HSE12s+SOC predicts that Ta$_{5}$W$_{2}$ (R$\bar{3}$m) has a density of states within about 0.2 eV of the Fermi level of 0.785 states/eV per atom.
OFR2 gives Ag$_{5}$NiSn$_{2}$ (R3m) (fixed Cu$_{5}$NiSn$_{2}$ cell) a density of states within about 0.2 eV of the Fermi level of 0.263 states/eV per atom.
rMGGAC gives L1₁-ordered PtCu (-1% uniaxial deformation along [11$\bar{2}$0]) (remark: doubtful: the run may have ended in a false, metastable or unconverged electronic or spin state) a density of states within about 0.2 eV of the Fermi level of 0.451 states/eV per atom and a mean Fermi velocity of 7.263 10⁵ m/s.
WC predicts that Zr2AuAl (I4/mmm) has a density of states within about 0.2 eV of the Fermi level of 0.974 states/eV per atom and a mean Fermi velocity of 3.967 10⁵ m/s.
rev-vdW-DF2 gives HfTaSnSe$_{6}$ (Cm) (under 1.5 GPa pressure) a density of states within about 0.2 eV of the Fermi level of 0.257 states/eV per atom.
SOGGA predicts that Ti$_{5}$Se$_{4}$ (I4/m) (under 2.5 GPa pressure) has a density of states within about 0.2 eV of the Fermi level of 0.678 states/eV per atom.
As measured, CoFe (Pm-3m) has an ordered moment of 2.9 μB (for Fe, ordered alloy, neutron diffraction and magnetometer). DFT (PBEsol) predicts that B2 CoFe (Pm-3m) has a density of states within about 0.2 eV of the Fermi level of 0.792 states/eV per atom, a mean Fermi velocity of 3.340 10⁵ m/s, a spin polarisation near the Fermi level of -63.47 % and a largest spin moment on one atom of 2.725 μB.
DFT (r2SCAN) gives Pt$_{2}$Ni$_{3}$Al$_{5}$ (P2/m) (-1.2% uniaxial deformation along [001]) a density of states within about 0.2 eV of the Fermi level of 0.338 states/eV per atom, an energy relative to the unstrained cell of 0.792 meV/atom and a uniaxial stress, positive in tension of -1.369 GPa.
DFT (PBEsol) predicts that Mg$_{4}$HfAg$_{5}$ (P4/mmm) has a density of states within about 0.2 eV of the Fermi level of 0.476 states/eV per atom.
DFT-LDA gives D0a MoNi$_{3}$ (+1.6% equibiaxial strain in (001)) a density of states within about 0.2 eV of the Fermi level of 0.839 states/eV per atom.
DFT-LDA gives MoNi4 (I4/m) (+1.5% uniaxial strain along [110], other dimensions held) a density of states within about 0.2 eV of the Fermi level of 1.029 states/eV per atom.
hybrid DFT (HSE06) gives Sn2Si4GeC (Pm) (+3.38% shear strain between [001] and [010]) a density of states within about 0.2 eV of the Fermi level of 0.034 states/eV per atom.